Computed values

Task: estimate the r²SCAN+rVV10 with spin–orbit coupling result for OH on S's site in free-standing monolayer 2H-MoS2 (remark: such values missed their lab check).
Answer: (1+/0) CTL above the VBM 1.23 eV, (1+/0) CTL below the CBM 0.50 eV, absolute (+1/0) transition level (vacuum level = 0) -4.89 eV, (0/1−) CTL above the VBM 2.13 eV, (0/1−) CTL below the CBM -0.40 eV and absolute (0/-1) transition level (vacuum level = 0) -3.99 eV

Q: What does r²SCAN+rVV10 give for substitutional As on the S site in freestanding 1T-HfS2 monolayer (remark: such values missed their lab check)?
A: The (0/1−) CTL above the VBM is 0.60 eV, the (0/1−) CTL below the CBM is 1.02 eV and the absolute (0/-1) transition level (vacuum level = 0) is -6.10 eV.

Q: What does DFT-r2SCAN give for interstitial H in 3C-SiC (F-43m) (in its lowest form at each charge) (remark: not checked against measurements)?
A: The (1+/1−) CTL above the VBM is 1.30 eV, the dε(+1/-1)/dP, referenced to the VBM is 1 meV/GPa and the ∂(E_CBM − ε(+1/-1))/∂P is -4 meV/GPa.

Q: What does DD-RSH-CAM give for Sb_Ta in B-Ta2O5 (C2/c, No. 15) (remark: the carriers may be the host's own; a charge may not be stable)?
A: The (2+/1+) CTL above the VBM is 0.75 eV and the (2+/1+) CTL below the CBM is 4.90 eV.

Q: What does DFT-HSE06 give for Sc_i in diamond cubic Si (Fd-3m, No. 227) (ground-state structure at each charge state q) (remark: the spin is unsure)?
A: The (1+/0) CTL above the VBM is 0.93 eV, the dε(+1/0)/dP, referenced to the VBM is -17 meV/GPa and the ∂(E_CBM − ε(+1/0))/∂P is 0 meV/GPa.
Experimentally, Si (Fd-3m) has a defect level below the conduction band of 0.21 eV (for Sc, donor, interstitial, DLTS).

Task: estimate the r²SCAN+rVV10 result for InSe (monolayer, freestanding) with O2 in place of one selenium atom (remark: such values missed their lab check).
Answer: (0/2−) CTL above the VBM 2.27 eV, (0/2−) CTL below the CBM -0.20 eV and absolute (0/-2) transition level (vacuum level = 0) -4.00 eV

Q: What does DFT-HSE06 give for Os_Mg in periclase (MgO) (ground-state structure at each charge state q) (remark: not checked against measurements)?
A: The (2+/1+) CTL above the VBM is 2.50 eV, the dε(+2/+1)/dP, referenced to the VBM is -18 meV/GPa and the ∂(E_CBM − ε(+2/+1))/∂P is 82 meV/GPa.

Task: estimate the r²SCAN with HSE06 band edges result for Au_Hf in baddeleyite-type HfO2 (remark: spin-orbit coupling matters here, and is left out; less sure for a partly filled d or f shell; a charge may not be stable; the host's gap may be too narrow).
Answer: (1−/2−) CTL above the VBM 3.27 eV, (1−/2−) CTL below the CBM 2.41 eV, (2−/3−) CTL above the VBM 3.49 eV and (2−/3−) CTL below the CBM 2.19 eV

Q: What does dielectric-dependent range-separated hybrid r²SCAN give for substrate-free 1L 2H-WSe2 with one C adatom (remark: the same atoms are lower as another defect; such values missed their lab check)?
A: The (0/1−) CTL above the VBM is 2.31 eV, the (0/1−) CTL below the CBM is 0.26 eV and the absolute (0/-1) transition level (vacuum level = 0) is -3.45 eV.

Task: estimate the DFT-HSE06 result for the N_C–N_C complex in cubic diamond (C) (ground-state structure at each charge state q).
Answer: (1+/0) CTL above the VBM 1.25 eV, dε(+1/0)/dP, referenced to the VBM 3 meV/GPa and ∂(E_CBM − ε(+1/0))/∂P 2 meV/GPa

Q: What does r²SCAN+rVV10 with spin–orbit coupling give for gold atom replacing molybdenum in a free-standing 2H-MoSe2 monolayer (remark: its spin or shape changed in this method; such values missed their lab check)?
A: The (2+/1+) CTL above the VBM is -0.74 eV, the (2+/1+) CTL below the CBM is 2.20 eV, the absolute (+2/+1) transition level (vacuum level = 0) is -6.22 eV, the (1+/0) CTL above the VBM is 0.23 eV, the (1+/0) CTL below the CBM is 1.24 eV and the absolute (+1/0) transition level (vacuum level = 0) is -5.25 eV.

Task: estimate the G0W0 from r²SCAN + r²SCAN relaxation energies result for Au_Ti in anatase TiO2 (remark: spin-orbit coupling matters here, and is left out; less sure for a partly filled d or f shell; a charge may not be stable; the host's gap is unsure; not converged with the cell's size; not checked against measurements).
Answer: (1+/0) CTL above the VBM 1.86 eV and (0/1−) CTL above the VBM 1.69 eV

Q: What does r²SCAN with HSE06 band edges give for Co on Al's site in YAl3N4 (Cm) (an ordered alloy, on the 2a site with 4 N neighbours at a mean 1.96 Å) (remark: less sure for a partly filled d or f shell; a charge may not be stable; the host's gap may be too narrow; this method missed its lab check)?
A: The (1−/2−) CTL above the VBM is 3.56 eV and the (1−/2−) CTL below the CBM is 0.15 eV.

Task: estimate the DD-r²SCAN result for Rh on Ga's site in β-Ga2O3 (C2/m) (in its lowest form at each charge) (remark: not checked against measurements).
Answer: (1+/0) CTL above the VBM 2.11 eV, dε(+1/0)/dP, referenced to the VBM 6 meV/GPa and ∂(E_CBM − ε(+1/0))/∂P 39 meV/GPa

Q: What does DFT-HSE06 give for Br on Se's site in free-standing monolayer 1T-PtSe2 (remark: such values missed their lab check)?
A: The (1+/0) CTL above the VBM is 0.93 eV, the (1+/0) CTL below the CBM is 1.05 eV, the absolute (+1/0) transition level (vacuum level = 0) is -5.21 eV, the (0/1−) CTL above the VBM is 1.84 eV, the (0/1−) CTL below the CBM is 0.14 eV and the absolute (0/-1) transition level (vacuum level = 0) is -4.29 eV.

Q: What does DFT-HSE06 give for Sn_ad on free-standing puckered single-layer SnS (remark: such values missed their lab check)?
A: The (2+/1+) CTL above the VBM is 0.89 eV, the (2+/1+) CTL below the CBM is 1.34 eV, the absolute (+2/+1) transition level (vacuum level = 0) is -4.32 eV, the (1+/0) CTL above the VBM is 1.08 eV, the (1+/0) CTL below the CBM is 1.15 eV and the absolute (+1/0) transition level (vacuum level = 0) is -4.13 eV.